With PBE+D3, we obtain for an ordered Mg₀.₄Zn₀.₆Te(010) slab (R3m, rhombohedral) (6.6 Å thick) a surface energy per unit area of 0.44 J/m2.
With DFT (LDA), we obtain for a CuBaTeF(100) slab (P4/nmm, tetragonal) (4.3 Å thick) a surface energy per unit area of 0.52 J/m2.